DFT results

α-cristobalite SiO2(101) with 4.9 single silanols per nm², band of the N-N stretch of NH2 bonded to N (one mode per cell) at the reacting site after the step O-MoCl4* + N2H4 → O-MoCl3(NHNH2)* + HCl (earlier: MoCl5 binds at O-H and loses Cl as HCl), 1.6 nm² cell by r2SCAN+rVV10 (remark: such values missed their lab check in r2SCAN+rVV10; the product may have lower forms) → harmonic wavenumber 1287 cm-1, harmonic wavenumber with D in place of H 1316 cm-1